First-principles data

* MnGeSe4 [No. 10], 2D sheet, 2-layer: r²SCAN+rVV10 mean nearest-neighbour distance 2.488 Å, vertical distance between the top and bottom atoms 9.069 Å, mean spacing of neighbouring layers 6.147 Å
* ScSb [No. 194], (11-20) face, 10.2 Å thick layer: r²SCAN mean nearest-neighbour distance 2.859 Å, height difference between the highest and lowest nuclei in the film 8.659 Å, separation of the closest pair of atoms 2.821 Å
* LaPd2Sb2 [No. 129], (100) face, 4.6 Å thick layer: r²SCAN mean nearest-neighbour distance 2.736 Å, height difference between the highest and lowest nuclei in the film 3.104 Å, separation of the closest pair of atoms 2.686 Å
* Ta6WMo5 [Immm], (001) surface, 20.3 Å film: r²SCAN mean nearest-neighbour distance 2.759 Å, height difference between the highest and lowest nuclei in the film 18.14 Å, separation of the closest pair of atoms 2.708 Å
* Hf3MnIr2 [P4/mmm], (110) surface, 4.6 Å film: r²SCAN mean nearest-neighbour distance 2.656 Å, height difference between the highest and lowest nuclei in the film 2.452 Å, separation of the closest pair of atoms 2.645 Å
* Pt4Ag [No. 166], (10-11) face, 7.2 Å thick layer: r²SCAN mean nearest-neighbour distance 2.676 Å, height difference between the highest and lowest nuclei in the film 5.970 Å, separation of the closest pair of atoms 2.641 Å
* Pd5Sn [C2/m], (110) surface, 10.8 Å film: r²SCAN mean nearest-neighbour distance 2.723 Å, height difference between the highest and lowest nuclei in the film 9.478 Å, separation of the closest pair of atoms 2.670 Å
* MoRu [No. 5], (100) face, 3.5 Å thick layer: r²SCAN mean nearest-neighbour distance 2.384 Å, height difference between the highest and lowest nuclei in the film 2.121 Å, separation of the closest pair of atoms 2.309 Å
* Ca4Sb2N, thin (100)-oriented layer, ~10 Å thick, indexed on the ordered crystal's axes, outermost Ca replaced by Sr: GGA-PBEsol mean nearest-neighbour distance 2.632 Å, vertical distance between the top and bottom atoms 8.019 Å, distance from a substituent to the closest unsubstituted atom of the slab 2.564 Å
* InRhBr6 [No. 5], 2D sheet, 2-layer: HSE06+D3 mean nearest-neighbour distance 2.506 Å, vertical distance between the top and bottom atoms 9.316 Å, mean spacing of neighbouring layers 6.397 Å
* NbSiC2 [No. 31], (100) face, 6.3 Å thick layer: r²SCAN mean nearest-neighbour distance 1.877 Å, height difference between the highest and lowest nuclei in the film 4.694 Å, separation of the closest pair of atoms 1.789 Å
* LaAgInGa [F-43m], (110) surface, 10.0 Å film: r²SCAN mean nearest-neighbour distance 2.982 Å, height difference between the highest and lowest nuclei in the film 8.148 Å, separation of the closest pair of atoms 2.920 Å
* RbSrCl3 [No. 62], (100) face, 7.9 Å thick layer: r²SCAN mean nearest-neighbour distance 2.886 Å, height difference between the highest and lowest nuclei in the film 6.643 Å, separation of the closest pair of atoms 2.758 Å
* CaNiAgGe [No. 129], (101) face, 11.0 Å thick layer: r²SCAN mean nearest-neighbour distance 2.576 Å, height difference between the highest and lowest nuclei in the film 9.803 Å, separation of the closest pair of atoms 2.267 Å
* SrIrZn2 [No. 166], (11-20) face, 10.7 Å thick layer: r²SCAN mean nearest-neighbour distance 2.662 Å, height difference between the highest and lowest nuclei in the film 8.606 Å, separation of the closest pair of atoms 2.463 Å
* HfTiCu [No. 129], (100) face, 7.6 Å thick layer: r²SCAN mean nearest-neighbour distance 2.669 Å, height difference between the highest and lowest nuclei in the film 6.065 Å, separation of the closest pair of atoms 2.560 Å